Simulation summary

At the rev-vdW-DF2 level, O substituting for P in PtPBr [P3m1] (1 in 9) shows a density of states within about 0.4 eV of the Fermi level of 0.229 states/eV per atom. At the LDA level, Ga substituting for Sn in Si2GeSn [R3m] (1 in 7) shows a density of states within about 0.4 eV of the Fermi level of 0.124 states/eV per atom.